Compound	Space group	System	Functional	Remark	Result
NbRh5Si	P4/mmm	Au substituting for Rh (11-fold site), 1 in 20	r2SCAN	-	density of states within about 0.4 eV of the Fermi level 0.654 states/eV per atom
intermetallic RbBi2	Fd-3m, #227	Ar_i (q = 0), 24-atom cell, Bi-rich	optB88-vdW	doubtful: it includes the strain energy of another functional's geometry	formation energy 2.6 eV
Cs2IrCl4Br2	I4/mmm	(100) surface, 11.1 Å film	r2SCAN	-	surface energy 0.1 J/m2
intermetallic Zr2CoGa(100) surface	P21/m, #11	10.2 Å film	HSE06	doubtful: it includes the strain energy of another functional's geometry	surface energy 1.5 J/m2
Mg3Zr2Ga3	Pmmm	Cd substituting for Mg (site 1 of 3), 1 in 12	PBEsol	-	substitution energy -0.2 eV
MgZnSi2O6	C2/c	(001) surface, 5.0 Å film	HSE06	-	electron affinity 2.5 eV
CdGa2O4 (cadmium gallium oxide)	P-42m, #111	Zn_Ga, 1 in 8	PBEsol	-	substitution energy 3.1 eV
WMn2	Fd-3m	Fe substituting for Mn, 1 in 16	optB86b-vdW	-	density of states within about 0.4 eV of the Fermi level 1.292 states/eV per atom